{"formula": "ordered Mg0.75Zn0.25O", "sg": "Cmmm, orthorhombic", "xc": "DFT (r2SCAN)", "E_form [eV/atom]": -2.62}
{"formula": "cadmium(II) iodate (Cd(IO3)2)", "sg": "C2/c, monoclinic", "xc": "r2SCAN+rVV10", "E_form [eV/atom]": -0.62}